DFT results

| compound | space group | theory | result |
|---|---|---|---|
| Ba2Lu2O5 | P4/mmm, tetragonal | DFT (PBEsol) | min. optical phonon freq. at Γ (imag. as negative) -34.19 cm^-1; mean high-frequency relative permittivity 4.445; directionally averaged long-wavelength refractive index 2.108; Δn (ne − no) 0.033 |
| Hf2OsPdP2 | P-4m2, tetragonal | PET-OMat-S (machine-learned potential) | min. optical phonon freq. at Γ (imag. as negative) 88.09 cm^-1 |